Compound  Symmetry  System  Method  Remark  Surface energy γ [J/m^2]
LaScAl<sub>2</sub>O<sub>6</sub>(100) slab  No. 44  7.9 Å film  DFT (LDA)  doubtful: it includes the strain energy of another functional's geometry  1.99
In<sub>6</sub>Sn(110) slab  No. 12  9.7 Å film  DFT-PBEsol  -  0.45
Ga<sub>2</sub>PAs(100) slab  No. 115  17.7 Å film  DFT-PBEsol  -  0.77
HfTiGe<sub>2</sub>Si<sub>2</sub>(110) slab  No. 22  6.5 Å film  PET-OMat-S (machine-learned potential)  -  1.43
GeSiO4  Cmmm  (010) surface, 6.1 Å film  MACE-MPA-0 (machine-learned potential)  -  0.81
L12 PdCu<sub>3</sub>(111) slab  -  4.3 Å film  DFT-PBE  -  1.37
SnSi<sub>4</sub>CGe<sub>4</sub>(100) slab  No. 44  5.7 Å film  DFT (LDA)  doubtful: it includes the strain energy of another functional's geometry  1.05
HfTiSi<sub>2</sub>(010) slab  No. 26  15.4 Å film  RPBE  doubtful: it includes the strain energy of another functional's geometry  2.27